Computed values

With r2SCAN, we obtain for orthorhombic InNa<sub>5</sub>O<sub>4</sub> in Pmmn an electron mass parallel to the b-axis of 0.37 m0, an electron effective mass along a of 0.39 m0 and an electron effective mass along [001] of 0.40 m0. With r2SCAN, we obtain for hexagonal Ga<sub>3</sub>RuNb<sub>2</sub> in P6<sub>3</sub>/mmc a real permittivity ε′ at 633 nm of 2.6 and an imaginary permittivity ε″ at 633 nm of 22. Calculations on GdIr4B4 in P42/n with r2SCAN yield a calculated band gap with SOC of 0.00 eV. With r2SCAN, we obtain for hexagonal Ag<sub>2</sub>Mg<sub>3</sub>Ba in P6/mmm a formation energy per atom of -0.20 eV per atom.